Computed values

Q: What does r²SCAN give for monoclinic K2Cu2ThS4 [C2/m]?
A: The rms atomic displacement of potassium per Cartesian direction at 0 K is 0.064 Å, the rms atomic displacement of copper per Cartesian direction at 0 K is 0.055 Å, the rms atomic displacement of thorium per Cartesian direction at 0 K is 0.031 Å and the rms atomic displacement of sulfur per Cartesian direction at 0 K is 0.053 Å.

Q: What does r²SCAN give for monoclinic BaSrMgSi2O7 [P2_1]?
A: The phonon frequency ω of the mode with the highest Raman intensity is 895 cm^-1, the percentage share of the strongest Raman line in the spectrum's area is 28, the Raman scattering efficiency S of the strongest mode is 21 ×10⁻⁹ per cm per sr, the total Raman efficiency S_tot is 77 ×10⁻⁹ per cm per sr and the mean optical dielectric constant is 2.77.

Task: estimate the r²SCAN result for tetragonal LaAgGa2Al4 [P4/mmm].
Answer: SC gap 0.024 meV, London penetration depth λ_L 61 nm, coherence length in the superconducting state 4100 nm, phonon-enhanced Sommerfeld coefficient 7.0 mJ/(K² mol of formula units), N_↑(E_F) + N_↓(E_F) 0.27 per eV per atom and ħΩ_p 3.8 eV

Task: estimate the r2SCAN with spin–orbit coupling result for electrons in Li2Sn(OH)6 [P21/c].
Answer: Seebeck coefficient at 900 K and a carrier concentration of 1e+18 cm⁻³ -547 μV/K, Seebeck coefficient at 900 K and a carrier concentration of 1e+19 cm⁻³ -350 μV/K and Seebeck coefficient at 900 K and a carrier concentration of 1e+20 cm⁻³ -168 μV/K

Task: estimate the r2SCAN with spin–orbit coupling result for holes in hexagonal Sr4Nb2O9 [P6_3/m] (remark: The holes are so heavy that they may hop rather than move in bands, which the calculation assumes).
Answer: Seebeck coefficient at 900 K and a carrier concentration of 1e+18 cm⁻³ 830 μV/K, Seebeck coefficient at 900 K and a carrier concentration of 1e+19 cm⁻³ 632 μV/K, Seebeck coefficient at 900 K and a carrier concentration of 1e+20 cm⁻³ 433 μV/K and Seebeck coefficient at 900 K and a carrier concentration of 1e+21 cm⁻³ 234 μV/K

Q: What does r²SCAN give for tetragonal CeOs4B4 [P4_2/n] (absolute temperature 600 K)?
A: The 100 × F_cubic/F_harmonic at classical thermal displacements is 18, the 4ph percentage of the scattering rate of heat-carrying modes is 5 and the percentage of lattice thermal conductivity from wave-like tunnelling is 3.

Task: estimate the r2SCAN with spin–orbit coupling result for holes in rhombohedral Ba3(BO3)2 (barium orthoborate) [R-3c] (remark: The holes are so heavy that they may hop rather than move in bands, which the calculation assumes).
Answer: Seebeck coefficient at 900 K and a carrier concentration of 1e+18 cm⁻³ 925 μV/K, Seebeck coefficient at 900 K and a carrier concentration of 1e+19 cm⁻³ 726 μV/K, Seebeck coefficient at 900 K and a carrier concentration of 1e+20 cm⁻³ 528 μV/K and Seebeck coefficient at 900 K and a carrier concentration of 1e+21 cm⁻³ 327 μV/K

Task: estimate the r2SCAN+rVV10 and r2SCAN result for CuInSe2 [I-42m].
Answer: position of the strongest infrared absorption band 185 cm^-1, integrated IR intensity (strongest peak) 251 km/mol, total IR intensity 442 km/mol and ω_LO,max 306 cm^-1

Q: What does r²SCAN give for Mg3V2O8 [R-3m]?
A: The position of the strongest infrared absorption band is 840 cm^-1, the integrated IR intensity (strongest peak) is 3075 km/mol, the total IR intensity is 9286 km/mol and the ω_LO,max is 950 cm^-1.

Task: estimate the r²SCAN result for the Ag 3d core level of delafossite AgAlO2 [R-3m] (reference: silver, in space group 225).
Answer: VBM-referenced binding energy (BE) 367.59 eV, core-level shift -0.71 eV, initial-state shift -1.42 eV and final-state contribution to the core-level shift 0.71 eV

Task: estimate the r2SCAN with spin–orbit coupling result for holes in hexagonal diplatinum silicide (remark: The undoped crystal's own electrons and holes change the coefficient by 10 μV/K or more up to 10²¹ per cm³ at 300 K, up to 10²¹ at 600 K and up to 10²¹ at 900 K, and the second set's often at heavier doping and lower temperature too. Those values hang on the overlap, and on giving electrons and holes the same relaxation time. HSE06 gives these bands no gap).
Answer: (S²σ/τ)_max at T = 300 K 1.4 ×10¹⁰ W/(m K² s), (S²σ/τ)_max at T = 600 K 5.4 ×10¹⁰ W/(m K² s) and (S²σ/τ)_max at T = 900 K 9.8 ×10¹⁰ W/(m K² s)

Q: What does HSE06 give for KScS2 [R-3m]?
A: The ion-clamped dielectric constant is 4.79, the refractive index (RI) is 2.19, the optical birefringence is 0.304, the optical reflectivity at photon energies below E_g is 0.139 and the electronic polarisability is 12.3 Å³ per formula unit.

Task: estimate the r²SCAN result for triclinic Sr2BiV3O11 [P-1] (remark: without LO-TO splitting).
Answer: highest-frequency Γ mode without LO–TO splitting 961 cm^-1

Task: estimate the r²SCAN result for rock-salt erbium phosphide.
Answer: phonon energy at which the cumulative resistivity at 77 K reaches 50% of its total 30 meV

Q: What does r²SCAN give for Ca2BN2H [Pnma] (at 600 K)?
A: The κ_L along a in a single 100 nm grain is 1.5 W/m·K, the lattice thermal conductivity along the b axis within a single 100 nm grain is 3.1 W/m·K and the intragranular κ_lat along the c axis (grain size 100 nm) is 1.3 W/m·K.

Task: estimate the r²SCAN result for TlEr2Cu3S5 [Cmcm].
Answer: electron Fröhlich coupling constant 1.48, polaron binding energy for electrons 34 meV, polaronic electron mass 0.85 m_0, Fröhlich polaron coupling constant for holes 2.72, hole-polaron binding energy E_b 63 meV and ⟨ħω_LO⟩ 22 meV

Q: What does r²SCAN give for trigonal Ba3ZrSn2O9 [P-3m1]?
A: The root-mean-square displacement of barium along the c axis at 298 K is 0.076 Å, the root mean square atomic displacement (Ba, ⊥ c, 298 K) is 0.076 Å, the root-mean-square displacement of zirconium along the c axis at 298 K is 0.053 Å, the root mean square atomic displacement (Zr, ⊥ c, 298 K) is 0.054 Å, the root-mean-square displacement of tin along the c axis at 298 K is 0.050 Å and the root mean square atomic displacement (Sn, ⊥ c, 298 K) is 0.050 Å.

Task: estimate the r2SCAN with spin–orbit coupling result for electrons in orthorhombic Mg2ZnSeS2 [Cmc2_1].
Answer: Seebeck coefficient at 300 K and a carrier concentration of 1e+18 cm⁻³ -309 μV/K, Seebeck coefficient at 300 K and a carrier concentration of 1e+19 cm⁻³ -132 μV/K and Seebeck coefficient at 300 K and a carrier concentration of 1e+20 cm⁻³ -35 μV/K

Task: estimate the r²SCAN result for triclinic CaBiO(PO4) [P-1] (absolute temperature 600 K).
Answer: 100 × F_cubic/F_harmonic at classical thermal displacements 19, 4ph percentage of the scattering rate of heat-carrying modes 20 and percentage of lattice thermal conductivity from wave-like tunnelling 29

Q: What does r2SCAN+rVV10 give for orthorhombic K2Mn3Te4 [Ibam]?
A: The average phonon frequency of the K atoms is 86 cm^-1, the average phonon frequency of the Mn atoms is 159 cm^-1 and the average phonon frequency of the Te atoms is 93 cm^-1.

Task: estimate the r2SCAN+U and PBEsol+U result for mullite-type Bi2Fe4O9.
Answer: ω_LO,max 831 cm^-1

Q: What does r²SCAN give for orthorhombic CoSbTe [Pmn2_1]?
A: The ħΩ_p is 1.9 eV, the v_F,rms is 0.38 ×10⁶ m/s, the N_↑(E_F) + N_↓(E_F) is 0.19 per eV per atom, the electron-phonon coupling strength is 0.07, the transport electron-phonon coupling constant is 0.09 and the median phonon energy weighted by α_tr²F(ω)/ω is 22 meV.

Task: estimate the r²SCAN result for hexagonal Dy3CuSiS7 [P6_3] (absolute temperature 600 K).
Answer: κ_L along a in a single 100 nm grain 0.85 W/m·K, lattice thermal conductivity along the b axis within a single 100 nm grain 0.85 W/m·K and intragranular κ_lat along the c axis (grain size 100 nm) 1.1 W/m·K

Task: estimate the r2SCAN with spin–orbit coupling result for holes in rhombohedral Ag3SF [R3] (remark: The undoped crystal's own electrons and holes change the coefficient by 10 μV/K or more up to 10¹⁸ per cm³ at 600 K and up to 10¹⁹ at 900 K, and the second set's often at heavier doping and lower temperature too. Those values, of which some even have their sign reversed, hang on the gap, and on giving electrons and holes the same relaxation time. r2SCAN usually makes a gap too narrow. HSE06 gives these bands a gap of 1.43 eV).
Answer: Seebeck coefficient at 600 K and a carrier concentration of 1e+18 cm⁻³ 642 μV/K, Seebeck coefficient at 600 K and a carrier concentration of 1e+19 cm⁻³ 531 μV/K, Seebeck coefficient at 600 K and a carrier concentration of 1e+20 cm⁻³ 335 μV/K and Seebeck coefficient at 600 K and a carrier concentration of 1e+21 cm⁻³ 155 μV/K